Compound & Space group & System & Theory & Remark & Result \\
\hline
amorphous SiO2 with 4.1 OH per nm² & - & band of the symmetric Si-Cl stretch of Cl bonded to Si (one mode per cell) at the reacting site after the step O-H* + Si2Cl6 → O-Si(SiCl3)Cl2* + HCl (SiCl3 = trichlorosilyl), 1.5 nm² cell & r2SCAN+rVV10 & such values missed their lab check in r2SCAN+rVV10; one small patch, and a learned potential made the glass; the product may have lower forms; less sure, as it couples to atoms that were held & wave number (harmonic) 478 1/cm; harmonic freq. (deuterated, H → D) 477 1/cm \\
β-Si3N4 & P63/m & interstitial Si, charge +3, Cs symmetry, local vibrational mode: the 2nd highest of 2 found about its light atoms, mostly of atoms other than the defect's Si, in a phonon gap & r2SCAN meta-GGA & its lab check passed, but had no case like this; further local modes may be missing; may lie within the host's longitudinal optical band & wave number within the harmonic approximation 760 1/cm \\
H-passivated Si(111) surface with one H bonded to each top-layer Si & - & loss peak (mostly the Si-H stretch of SiH bonded to three Si) in the infrared difference spectrum (after less before, reacting groups only, field normal to the surface, 20 cm-1 line width) of the step Si-H* + MoO2Cl2 → Si-MoO2Cl* + HCl, computational cell 1.2 nm² in area & r2SCAN+rVV10 & the product may have lower forms & wave number (harmonic) 2150 1/cm \\
aminated monoclinic HfO2(001), with 3.8 bridging NH2 and 3.8 bridging OH per nm² & - & band of the O-H stretch of hydrogen-bonded OH bonded to two Hf (4 modes per cell), computational cell 1.1 nm² in area & DFT (PBEsol) & such values missed their lab check in r2SCAN+rVV10 & harmonic vibrational frequency (intensity-weighted average) 2784 1/cm \\